When the reaction O-H* + MoO2Cl2 → O-MoO2Cl* + HCl at a full inhibitor layer of methanesulfonic acid (bound by MeSO3H + OH* → CH3SO3* + H2O; 3.4 per nm²) on amorphous SiO2 surface with an OH density of 4.1 nm⁻² (10 Pa gas pressure, 1.45 nm² cell) is calculated with transition-state theory on r²SCAN+rVV10 (remark: not checked against measurements; one patch of a glass that a learned potential made; the slab has a lower form; with estimated vibrations), the base-10 logarithm of the per-site net rate in s⁻¹ at 250 °C, assuming no competing reactions is -14.8, the base-10 logarithm of the per-site net rate in s⁻¹ at 400 °C, assuming no competing reactions is -11.6 and the base-10 logarithm of the per-site net rate in s⁻¹ at 550 °C, assuming no competing reactions is -9.5.
When the reaction Mo(cht)(CO)3 → Mo(cht)(CO)2* + CO (Mo(cht)(CO)3 = tricarbonyl(cycloheptatriene)molybdenum) at a full inhibitor layer of acetylacetone (enol) (bound by Hacac + NH2* → C5H7O2* + NH3; 3.4 per nm²), less one molecule per cell, on amorphous Si3N4 with surface densities of 4.3 NH2 and 4.3 NH per nm² (10 Pa gas pressure, 1.16 nm² cell) is calculated with transition-state theory on optB88-vdW//r²SCAN+rVV10 (remark: not checked against measurements; from a constrained structure, not a true saddle; its edge-sharing tetrahedra may be unusually reactive; one patch of a glass that a learned potential made; the separated products may be too high; the slab has a lower form; with estimated vibrations), the base-10 logarithm of the per-site net rate in s⁻¹ at 150 °C, assuming no competing reactions is -26.2, the base-10 logarithm of the per-site net rate in s⁻¹ at 250 °C, assuming no competing reactions is -21.5 and the base-10 logarithm of the per-site net rate in s⁻¹ at 350 °C, assuming no competing reactions is -18.3.